Calculated properties

oxygen-doped wurtzite AlN (6.25% of the anion sites) with 2.08% compensating cation vacancies, (0001) film at -3% biaxial strain, Al47N45O3 cell, uniform polarization reversal through the layered hexagonal structure by PBEsol (remark: the same calculation in r2SCAN+rVV10 missed its lab check; real films switch at far lower fields) → forward-switching intrinsic E_c, from the steepest gradient of the energy–polarization path 48.4 MV/cm, backward intrinsic coercive field (maximum-slope estimate from the switching path) 48.4 MV/cm
o-Hf₀.₅Zr₀.₅O₂ (Pca2₁, polar) with 3.12% of O sites vacant and uncompensated, (001) film with ε_xx = ε_yy = -2% in the film plane, one Hf₁₆Zr₁₆O₆₂ SQS supercell, all polar units switched together via the tetragonal phase by LDA (remark: the same calculation in r2SCAN+rVV10 missed its lab check; real films switch at far lower fields) → forward-switching intrinsic E_c, from the steepest gradient of the energy–polarization path 14.9 MV/cm, backward intrinsic coercive field (maximum-slope estimate from the switching path) 14.4 MV/cm
ZrO₂:(La,Ta) in the polar Pca2₁ phase, on 6.25% and 6.25% of cation sites respectively, (001) film with ε_xx = ε_yy = 0% in the film plane, one Zr₂₈La₂Ta₂O₆₄ SQS supercell, homogeneous reversal via space group Pbcm, O atoms traversing the cation planes by r2SCAN+rVV10 (remark: this method missed its lab check; real films switch at far lower fields) → forward-switching intrinsic E_c, from the steepest gradient of the energy–polarization path 13.6 MV/cm, backward intrinsic coercive field (maximum-slope estimate from the switching path) 13.4 MV/cm
wurtzite AlN containing 33.3 at.% yttrium relative to total cations, ε = +3% (biaxial), (0001) film, Al₃₂Y₁₆N₄₈ SQS supercell, collective wurtzite-to-wurtzite inversion via the layered-hexagonal geometry by PBEsol (remark: the same calculation in r2SCAN+rVV10 missed its lab check; real films switch at far lower fields) → forward-switching intrinsic E_c, from the steepest gradient of the energy–polarization path 16.6 MV/cm, backward intrinsic coercive field (maximum-slope estimate from the switching path) 16.8 MV/cm